Calculated properties

Crystal	Symmetry	Case	Functional	Remark	Result
near-interface Ge dangling-bond defect backed by one Ge and two Si at SiO<sub>2</sub> on relaxed Si<sub>0.25</sub>Ge<sub>0.75</sub>(001)	-	0.9 Å into the Si0.25Ge0.75 from interface 1, total charge 0, reaction: Ge• + HF → Ge-F + H	r2SCAN+rVV10 + transition-state theory with a kT/h prefactor	one path at one site in one model; the released atom ends up bonded, not free; an end point may not be fully relaxed; the products have a lower arrangement; not checked against measurements	log10 of the zero-point-corrected reverse rate per second (at 125 °C) 2.5; log10 of the zero-point-corrected reverse rate per second (at 400 °C) 7.0
Ga<sub>2</sub>O<sub>3</sub> in the amorphous phase	-	Ga atom (bonded to 5 O; 3.73 Å from the defect) at an O vacancy (charge 0; the missing O was bonded to 3 Ga; nearest metals Ga at 1.6 Å, Ga at 1.7 Å, Ga at 1.8 Å, Ga at 3.2 Å and Ga at 3.4 Å)	r²SCAN	such values missed their lab check; a learned potential made the glass	quadrupole coupling C_Q of ⁷¹Ga -23.1 MHz; field-gradient asymmetry η 0.74
amorphous oxide with a metal composition of In:Ga:Zn = 1:4:1	-	O atom (bonded to 2 In and 1 Ga; 3.35 Å from the defect) at an O vacancy holding one H (charge -1; as H on metal; the missing O was bonded to 3 Ga; nearest metals Ga at 1.6 Å, Ga at 1.7 Å, Ga at 2.1 Å, Ga at 3.4 Å and Ga at 3.5 Å)	LAK on r2SCAN geometries	such values missed their lab check; a learned potential made the glass; metals trap two of the electrons, and in HSE06 such forms are almost never as stable as charge +1	quadrupole coupling C_Q of ¹⁷O 4.25 MHz
NH<sub>2</sub>-terminated α-cristobalite SiO<sub>2</sub>(101) (4.9 NH<sub>2</sub>/nm²)	-	adsorbed product of the step N-H* + Zr(NMe2)4 → N-Zr(NMe2)3* + HNMe2, 0.61 nm⁻² coverage	r2SCAN on r2SCAN+rVV10 geometries	one of several forms of this termination; the surface is metastable, as it has a lower form; the product may have lower forms	shift of the vacuum level by the adsorbate (relative to the adsorbate-free surface) 0.34 eV
SiH<sub>3</sub>Br on Si-terminated HfSi(210) (b < c < a setting)	-	-	rev-vdW-DF2	this method missed its lab check; some starts fell apart, so it may be short-lived	adsorption energy (negative if bound) -1.76 eV; formation energy (against SiH4(g), HBr(g) and H2(g)) -2.50 eV
titanium at the coincidence interface joining Ru(0001) to a graphene bilayer	-	one solute atom per 0.82 nm², matched at 13:16 surface cells, rotated by 13.9°, graphene strained by -1% and -1%	r2SCAN+rVV10	the same calculation in r2SCAN missed its lab check; an idealized interface, with no sites tried inside the graphene	Rice-Wang change in the work of separation per solute atom (negative if embrittling) (solute on the graphene fracture surface) 5.45 eV; change in the work of separation per area (solute on the graphene fracture surface) 1.07 J/m²
3C-SiC	-	B<sub>C</sub>-V<sub>C</sub> pair, 3C polytype, charge 0, spin 1/2, about Cs symmetry, nucleus: B with 4 Si at 1.92 to 1.97 Å, part of the defect, 4.62 Å from the atom with the most spin	HSE	in a test radical the isotropic part was over 25% off the all-electron value	principal ¹¹B hyperfine value (smallest in size) -0.68 MHz; principal ¹¹B hyperfine value (middle in size) -2.82 MHz; principal ¹¹B hyperfine value (largest in size) -2.88 MHz; core-polarization part of the isotropic ¹¹B hyperfine coupling -0.36 MHz
reaction TiCpCl3* → Ti(cyclo[CCHCHCHCH])Cl3* + H* on Si-terminated C54-TiSi2(111) precovered with 17.6 Ti per nm²	-	in-plane cell area 1.36 nm²	rev-vdW-DF2	this method missed its lab check on clean surfaces' barriers; only an estimate, as no saddle converged; it binds differently on the clean surface; further bonds break past the saddle	energy of the transition state less that on the clean surface, both relative to the gas -4.44 eV
bare Pd(111) surface	-	ordered monolayer of the thiol C4H10S (R-SH → RS* + ½ H2, R = butyl), surface density 3.81 molecules per nm², 1 in each cell	rev-vdW-DF2	this kind of calculation missed its lab check; r2SCAN+rVV10's magnetism here may be an artefact; such tilts were far too large	tilt of the tails from the surface normal 53 degrees
H<sub>2</sub>O<sub>2</sub> cleavage of the Si–N bond in Si(NHSiH<sub>3</sub>)<sub>2</sub>(OH)–NHSiH<sub>3</sub> (Si3N4 cluster model) in aqueous solution, without O–O bond scission	-	3 additional explicit waters, etchant concentration 1 mol/L, associative mechanism, alternative to the lowest-energy path located	ωB97M-V/SMD//B3LYP-D4	this method missed its lab check; ωB97M-V's Si-N barriers are far below those from measured etch rates	Gibbs energy barrier at 25 °C (largest rise from the reactants or any minimum reached first) 98.7 kJ/mol
fluorine-containing Σ = 5 (001) twist boundary in face-centred cubic Ir	-	occupying Ir lattice sites, 1.35 solutes per nm²	r²SCAN	-	shortest F-Ir distance 2.03 Å; Bader charge of the F solute -0.66 e; expansion normal to the boundary, relative to the clean one -0.03 Å
reaction AlH(CH3)2* → AlH(CH3)* + CH3* on Al-terminated RuAl(100) precovered with 3.1 (Cp) per nm²	-	in-plane cell area 1.61 nm²	harmonic transition-state theory on RPBE//rev-vdW-DF2	no saddle, and the path may rise further	log10 of the backward rate constant in s⁻¹ (300 °C, per site at unit coverages) 7.4
reaction Rh(MeCp)(chd)* → Rh(cyclo[C(CH2)CHCHCHCH])(chd)* + H* on Rh(211) precovered with 7.9 NH per nm²	-	1.78 nm² cell, chd: 1,3-cyclohexadiene	optB88-vdW//rev-vdW-DF2	the same calculation in rev-vdW-DF2 missed its lab check on clean surfaces' barriers	activation barrier from the adsorbed reactant 1.61 eV; energy of the transition state relative to the gas-phase reactant 0.39 eV
amorphous In-Ga-O with In:Ga = 1:5	-	O atom (bonded to 2 Ga at 1.79 Å), pristine structure from quench run 3	LAK on r2SCAN geometries	such values missed their lab check; a learned potential made the glass	quadrupole coupling C_Q of ¹⁷O 5.09 MHz
reaction Sc(Me-amd)2* → Sc(Me-amd)* + Me-amd* on Sc/Si-terminated ScSi(010) (axes c < a < b)	-	Me-amd: N,N'-dimethylacetamidinate	r2SCAN+rVV10//rev-vdW-DF2	the same calculation in rev-vdW-DF2 missed its lab check; the saddle has no imaginary mode on a rigid slab; the barrier may be too low, as DFT didn't follow the whole path; the saddle is mainly another motion than the bond's breaking	activation barrier from the adsorbed reactant 2.84 eV
cubic OsAl	Pm-3m, cubic	isolated 1.91 nm thick (110) slab, number of atomic layers: 9, T: 300 K, transport axis: [1-10]	PBEsol + non-self-consistent spin-orbit coupling on rescaled r2SCAN geometries	not checked against measurements	ballistic conductance per width 20.1 G₀/nm; ballistic conductance per cross-sectional area 0.818 ×10¹⁵ S/m²; ratio to the bulk's ballistic conductance per area 0.654; ratio to the bulk's conductivity (at the same constant relaxation time) 0.497